{"formula": "slab model of the orthorhombic Pca21 Hf0.5Zr0.5O2 (101) surface (free-standing, 6 cation layers)", "case": "Ps along c, interleaved Hf and Zr atomic layers, nothing adsorbed", "xc": "r2SCAN+rVV10", "remark": "not checked against measurements; includes the effect of the field from its faces' net charge", "surface excess energy per unit area relative to the parent crystal, averaged over both sides [J/m²]": 2.144, "E − E(bulk monoclinic P21/c) [meV per cation]": 859.7}
{"formula": "slab model of the orthorhombic Pca21 ZrO2 (001) surface (free-standing, 2 cation layers)", "case": "polar axis [001], no adsorbates, faces labeled by the initial (as-cut) polarization direction", "xc": "r2SCAN+rVV10", "remark": "not checked against measurements; the film left that phase as it relaxed, and what it became depends on the search", "surface excess energy per unit area relative to the parent crystal, averaged over both sides [J/m²]": 1.559, "E − E(bulk monoclinic P21/c) [meV per cation]": 1333.7, "difference in vacuum energy level, positively poled face minus negatively poled face [eV]": 0.00}
{"formula": "a free-standing (011) film of 8 cation layers cut from polar orthorhombic (Pca21) HfO2", "case": "polar axis c, 1×2 cell, with 1 × (F⁻ added on the positive face and O replaced by F on the negative face) per 74 Å² cell", "xc": "PBEsol on r2SCAN+rVV10 geometries", "remark": "not checked against measurements; includes the effect of the field from its faces' net charge", "slab excess energy over the bulk crystal and isolated HF and H2O at 0 K, divided by the combined area of both faces [J/m²]": 1.280, "relative energy (references: monoclinic P21/c bulk, free HF and free H2O, 0 K) [meV per cation]": 430.7}